| crystal | symmetry | system | theory | result | measured |
|---|---|---|---|---|---|
| ZrTe2 | Fd-3m | - | r²SCAN | crystallographic density D_x 5.91 g/cm^3; decomposition energy (negative if stable) 20 meV atom⁻¹; energy of cohesion 4.46 eV/atom; total density of states (TDOS) at E_F 0.05 per eV per atom | ZrTe2 (P-3m1): density 6.38 g/cm³, cohesive energy 4.58 eV per atom (heats of formation) |
| orthorhombic F5KSbTl | Cmcm | - | r²SCAN | crystallographic density D_x 5.27 g/cm^3; decomposition energy (negative if stable) -11 meV atom⁻¹; energy of cohesion 3.78 eV/atom | - |
| Sr3HgO | Pm-3m | - | r2SCAN+rVV10 | crystallographic density D_x 5.90 g/cm^3; decomposition energy (negative if stable) 47 meV atom⁻¹; energy of cohesion 3.30 eV/atom; total density of states (TDOS) at E_F 0.61 per eV per atom | - |
| CuGeSiAs3 | Cm | - | HSE06 | crystallographic density D_x 5.04 g/cm^3; decomposition energy (negative if stable) 10 meV atom⁻¹ | - |
| Y7Cu3Te12 | P1 | - | r2SCAN+rVV10 | crystallographic density D_x 5.77 g/cm^3; decomposition energy (negative if stable) 15 meV atom⁻¹; energy of cohesion 4.65 eV/atom | - |
| rhombohedral Bi2GeTe4 | R3m | - | r2SCAN+D4 | crystallographic density D_x 7.20 g/cm^3; decomposition energy (negative if stable) 35 meV atom⁻¹ | Bi2GeTe4 (hexagonal, R-3m): density 7.54 g/cm³ |
| tetragonal Cu2GaIr | P4/mmm | - | r²SCAN | crystallographic density D_x 12.63 g/cm^3; decomposition energy (negative if stable) 13 meV atom⁻¹; energy of cohesion 4.64 eV/atom; total density of states (TDOS) at E_F 0.25 per eV per atom | - |
| monoclinic Ge16Hf15Li | Cm | nonmagnetic calculation | r²SCAN | crystallographic density D_x 11.01 g/cm^3; energy of cohesion 5.62 eV/atom; total density of states (TDOS) at E_F 0.355 per eV per atom | - |
| CrVO4-type thallic phosphate | - | - | r²SCAN | crystallographic density D_x 6.31 g/cm^3; decomposition energy (negative if stable) -21 meV atom⁻¹; energy of cohesion 4.57 eV/atom | - |
| tetragonal Al4Au4Ba | I4/m | - | r²SCAN | crystallographic density D_x 9.05 g/cm^3; decomposition energy (negative if stable) -1 meV atom⁻¹; energy of cohesion 3.97 eV/atom; total density of states (TDOS) at E_F 0.18 per eV per atom | - |
| NaLi2ScBr6 | C2 | - | r2SCAN+rVV10 | crystallographic density D_x 3.57 g/cm^3; decomposition energy (negative if stable) 4 meV atom⁻¹; energy of cohesion 3.57 eV/atom | - |
| orthorhombic BaTi4O9 (BT4) | Pmmn | - | r2SCAN+U | crystallographic density D_x 4.48 g/cm^3; decomposition energy (negative if stable) 11 meV atom⁻¹ | density 4.6 g/cm³ (pycnometric) |